monoclinic In5Ga2As3Sb4 [Cm, No. 8] by DFT-LDA -> calculated ε(lowest unoccupied) − ε(highest occupied) 0.000 eV
orthorhombic phosphorus pentabromide (PBr5) [Pbcm, No. 57] by r2SCAN meta-GGA (remark: doubtful: it includes the strain energy of another functional's geometry) -> formation energy -0.51 eV atom⁻¹ [lab value: formation enthalpy = -64.5 kcal/mol (298 K)]